Ca4InSb (P4/mmm), antimony-site phosphorus, substituted fraction x = 1/4
functional: PET-MAD-S 1.6 (machine-learned potential)
substitution energy: 0.2 eV

PdNi2Sn4 (C2/m)
functional: PET-OMat-S (machine-learned potential)
ΔE_f: -0.3 eV per atom

Sc5Sn3 (P6_3/mcm)
functional: DFT (PBEsol)
DOS within ~0.4 eV of E_F: 0.769 states/eV per atom

Ca3SnSe4 (Cmmm), neutral O interstitial, 32-atom cell, from the pure elements
functional: DFT (PBEsol)
E_f: -1.0 eV

CZTS (Cu2ZnSnS4) (Pmn2_1)
functional: DFT (r2SCAN)
remark: doubtful
theoretical max. energy gap near E_F: 0.677 eV

In2TeS (Pmn21)
functional: DFT (PBEsol)
remark: doubtful: the k-points may have missed a band edge, or a crossing of bands
theoretical bandgap: 0.7 eV

Sr2In2Bi2As (C2/m)
functional: r2SCAN+SOC
DOS within ~0.4 eV of E_F: 0.311 states/eV per atom

MnPdTe (R3m), manganese-site cadmium, substituted fraction x = 1/8
functional: DFT (PBEsol)
DOS within ~0.4 eV of E_F: 0.267 states/eV per atom
electron spin polarization in an energy window around E_F: -13.93 %
net spin magnetic moment per cell: 4.884 Bohr magnetons
max. atomic spin moment m_s: 4.198 Bohr magnetons

KNbO3 (Amm2), neutral C interstitial, 30-atom cell, from the pure elements
functional: hybrid DFT (HSE06)
E_f: 5.1 eV

Rh3CuAl2 (P4/mmm), neutral rhodium vacancy (8-fold site), 24-site supercell, all Δμ = 0 relative to the elemental phases
functional: DFT (PBEsol)
E_f: 1.6 eV

(100) In4SbTe3 surface (I4/mmm), 9.2 Å slab
functional: DFT (r2SCAN)
work function: 4.4 eV

Be2Hg8Se6Te3S (C2)
functional: DFT (PBEsol)
mixing energy relative to BeHg4Se3Te2 and BeHg4Se3S2 in the Imm2 structure: 8.409 meV/atom

Y5Ir4Pd (P4/mmm), neutral iridium-on-palladium antisite defect, 40-site supercell, all Δμ = 0 relative to the elemental phases
functional: DFT (r2SCAN)
E_f: 0.1 eV

InSbSe3 (Cmc21)
functional: rVV10
remark: doubtful: the gap is so narrow that the bands may be inverted
direction-averaged hole mass m_h (harmonic mean): 0.490 m0

(001) YbNi4As2 surface (P4_2/mnm), 7.4 Å slab
functional: PET-OMat-S (machine-learned potential)
surface energy per unit area: 1.5 J/m2

(110) V2Ir3Zn surface (P4/mmm), 7.9 Å slab
functional: HSEsol
theoretical bandgap: 0.0 eV

HfZr2Se3Te3 (Cm)
functional: rev-vdW-DF2
DOS within ~0.4 eV of E_F: 0.264 states/eV per atom

B1 lead telluride, lead-site arsenic, substituted fraction x = 1/16
functional: DFT (PBEsol)
theoretical max. energy gap near E_F: 0.351 eV
theoretical HOMO-LUMO gap: 0.000 eV
experimental value: undoped PbTe (Fm-3m): band gap 0.3 eV (approximate)

SnSiO4 (Cmmm), tin-site titanium, substituted fraction x = 1/4
functional: hybrid DFT (HSE06)
lattice parameter a: 6.240 Å
cell length b: 6.379 Å
c-axis lattice parameter: 2.893 Å
average of the 6 shortest interatomic distances from the doping site: 1.950 Å
relative change in mean atomic volume: -1.989 %

V2MnPd8 (C2/m)
functional: DFT (LDA)
magnetic moment: 0.5 μB per atom

KCd2F5 (Immm), neutral interstitial hydrogen, 32-site supercell, all Δμ = 0 relative to the elemental phases
functional: DFT (PBEsol)
E_f: 0.9 eV

Sc4SnBiN2 (P-6m2), nitrogen-site oxygen, substituted fraction x = 1/8
functional: MS-B86bl
DOS within ~0.4 eV of E_F: 0.452 states/eV per atom

(101) ScHf4Rh5 surface (P4/mmm), 12.6 Å slab
functional: r2SCAN+D3(BJ)
remark: doubtful: it includes the strain energy of another functional's geometry
surface energy per unit area: 2.6 J/m2

(10-10) Ag3Cu surface (P6_3/mmc), 9.7 Å slab
functional: LDA (VWN)
DOS within ~0.2 eV of E_F: 0.273 states/eV per atom